DFT results

CuMgAg2Sc4 (Amm2, no. 38), 1/1 SL by rMS-RPBEl => density of states within about 0.4 eV of the Fermi energy 0.802 states/eV per atom
MgHfNbC (P2/c), 2 + 2 superlattice by r2SCAN => density of states within about 0.4 eV of the Fermi energy 0.544 states/eV per atom